DFT results

Formula & Symmetry & Case & Method & Remark & Magnetic moment per atom [Bohr magnetons per atom] \\
\hline
Mn3Fe4 (100) & C2/m & 8.0 Å film & PBEsol & - & 1.88 \\
Fe2AgS3 & P21/c & - & PBEsol & doubtful & 0.02 \\
Rh2NiSn & Fm-3m & (110) surface, 4.3 Å film & PBEsol+SOC & - & 0.41 \\
MnCu4In (10-10) & P6_3mc & 12.7 Å film & HSE12 & - & 0.74 \\
MgVN2 & R-3m & - & r2SCAN & - & 0.24 \\
VO & R-3m & (11-20) surface, 6.6 Å film & r2SCAN & - & 1.50 \\
CrPdAs & Pnma & (010) surface, 3.8 Å film & mBEEF & - & 1.27 \\
Fe3Pt & I4/mmm & (100) surface, 7.3 Å film & HISS & doubtful: the run may have ended in a false, metastable or unconverged electronic or spin state & 2.49 \\
CaRuO3 (calcium ruthenium trioxide) & R-3c & (11-20) surface, 5.5 Å film & PBEsol & - & 0.00 \\
Fe5B2Ge & I4/mcm & - & r2SCAN & - & 1.45 \\
Tb2O2Te (terbium oxytelluride) & I4/mmm & (101) surface, 7.4 Å film & PBEsol & - & 2.40 \\
V2MnPd8 & - & (100)-cut slab, about 13 Å thick (on the ordered crystal's own axes) & HSE06 & - & 0.83 \\
SrEu3Mg4Bi8 & Amm2 & - & PBEsol & - & 1.28 \\
ZrMnPt2 & - & (100) film, about 8 Å thick & r2SCAN & - & 1.07 \\
MnCu3Al6 & P3m1 & - & r2SCAN & - & 0.20 \\
ZnMoF6 & C2/m & two-dimensional crystal, 2 layers & r²SCAN+rVV10 & - & 0.25 \\
UPtIn & P-62m & (10-10) surface, 6.3 Å film & PBEsol & - & 0.93 \\
Rh7Co2 (0001) & P-31m & 12.8 Å film & r²SCAN+rVV10 & not the ground state & 0.90 \\
RhCoNiAl3 (11-20) & P3m1 & 6.1 Å film & PBEsol & - & 0.00 \\
TiMoAl4 & Imma & - & PBEsol & - & 0.01 \\
RuIr2Co & P4/mmm & - & LDA & doubtful & 0.22 \\
NpPd2Ge2 (100) & I4/mmm & 4.1 Å film & r2SCAN & - & 0.84 \\
Ni5Ge (100) & C2/m & 11.0 Å film & HISS & doubtful: the run may have ended in a false, metastable or unconverged electronic or spin state & 0.60 \\
Cs2CuMnI3Cl3 & Fmm2 & - & r²SCAN+rVV10 & - & 0.40 \\